According to SevenNet-l3i5 (machine-learned potential), Li2Mn3GaO8 (R-3m) (at 12 GPa) has a V/N of 9.6 Å³ per atom.